H/O/TiN(111) with a full O layer on the next-layer N sites and an H:O ratio of 1:3, H sitting on O, reaction O-[C6H11]* + Ru(EtCp)2 → O-Ru(EtCp)* + [C6H11]EtCp (Ru(EtCp)2 = bis(ethylcyclopentadienyl)ruthenium) at a full inhibitor layer of 3-hexyne (bound by hexyne + H* → C6H11*; 3.1 per nm²), less one molecule per cell,, surface cell area 1.62 nm², p = 10 Pa by transition-state theory on optB88-vdW//r2SCAN+rVV10 (remark: not checked against measurements; a surface atom is drawn up, over an unknown barrier; from a constrained structure, not a true saddle; other bonds change too; with estimated vibrations) => log10[k(250 °C)/s⁻¹] for the adsorbed precursor state reacting -36.0
OH-covered m-HfO2(-111) (terminal hydroxyls: 2.3 nm⁻², bridging hydroxyls: 2.3 nm⁻²), reaction C3H9OSi* + H* → C3H10OSi at a full inhibitor layer of (dimethylamino)trimethylsilane (bound by SiMe3(NMe2) + H* → SiC3H9* + C2H7N; 3.1 per nm²), cell footprint 1.31 nm² by transition-state theory on rev-vdW-DF2//r2SCAN+rVV10 (remark: r2SCAN+rVV10 missed its lab check on layers' densities and losses) => Arrhenius-form activation energy for release of the gaseous product from the surface at 250 °C 0.97 eV, lg(k_des/s⁻¹) for gaseous product desorption, T = 250 °C 9.0
bare Cu(111), reaction Ru(EtCp)2 → Ru(EtCp)* + EtCp* (Ru(EtCp)2 = bis(ethylcyclopentadienyl)ruthenium) at a full inhibitor layer of (dimethylamino)dimethyl(octyl)silane (bound by SiMe2(nOct)(NMe2) → SiC12H28N* + ½ H2; 1.3 per nm²), 1.48 nm² cell by rev-vdW-DF2//r2SCAN+rVV10 (remark: not checked against measurements; a surface atom is drawn up, over an unknown barrier; from a constrained structure, not a true saddle) => E_TS relative to the separated reactants 3.03 eV, activation energy from the adsorbed state 3.70 eV
amorphous SiO2 with 4.1 OH per nm², reaction O-H* + Mo(MeCp)(CO)2(NO) → O-Mo(CO)2(NO)* + MeCpH (Mo(MeCp)(CO)2(NO) = dicarbonyl(methylcyclopentadienyl)(nitrosyl)molybdenum) at a full inhibitor layer of (dimethylamino)trimethylsilane (bound by SiMe3(NMe2) + H* → SiC3H9* + C2H7N; 2.8 per nm²), 1.45 nm² cell by ωB97M-V//r2SCAN+rVV10 (remark: not checked against measurements; one patch of a glass that a learned potential made; the slab has a lower form) => adsorbed-product state energy with respect to the isolated reactants 1.18 eV, reaction energy to the fully separated products, referenced to the separated reactants 1.10 eV
bare W(110), reaction Si2Cl6 → Si(SiCl3)Cl2* + Cl* at a full inhibitor layer of butanethiol (bound by BuSH → C4H9S* + ½ H2; 6.1 per nm²), 1.48 nm² cell, gas at 10 Pa by transition-state theory on r2SCAN+rVV10 (remark: not checked against measurements; from a constrained structure, not a true saddle; the inhibitors move aside, over an unknown barrier; with estimated vibrations) => Arrhenius activation energy of the reaction from the adsorbed state at 400 °C 2.93 eV, log10 of the forward prefactor in s⁻¹ at 400 °C, with the adsorbed state as the initial state 12.4, log10[k(400 °C)/s⁻¹] for the adsorbed precursor state reacting -9.5, log10 of the reactive sticking coefficient at 400 °C -25.0
clean ruthenium (0001) surface, reaction HfCp(NMe2)3 → C11H22HfN3* + H* (by C-H scission; HfCp(NMe2)3 = (cyclopentadienyl)tris(dimethylamido)hafnium) at a full inhibitor layer of 1-octanethiol (bound by OctSH → C8H17S* + ½ H2; 5.7 per nm²), less one molecule per cell,, surface cell area 1.57 nm², p = 10 Pa by transition-state theory on rev-vdW-DF2//r2SCAN+rVV10 (remark: not checked against measurements; from a constrained structure, not a true saddle; the inhibitors move aside, over an unknown barrier; the reference layer relaxed to a lower form; with estimated vibrations) => Arrhenius activation energy of the reaction from the adsorbed state at 250 °C 3.98 eV, log10[k(250 °C)/s⁻¹] for the adsorbed precursor state reacting -30.0, log10 of the reactive sticking coefficient at 250 °C -45.1
a-Al2O3 slab with 7.2 surface OH per nm², reaction acetone → acetone* (bound by its C and its O, with one of the surface's OH pulled off it and onto the C in the product's settled form), cell footprint 1.11 nm² by r2SCAN+rVV10 (remark: one patch of a glass that a learned potential made; the slab has a lower form) => d_TS(C–O) of the bond formed in the reaction 1.92 Å, d_TS(O–Al) of the bond formed in the reaction 1.94 Å, TS imaginary frequency (lower bound) 184 cm⁻¹, ZPE correction to E_TS (reference: separated reactants) 0.09 eV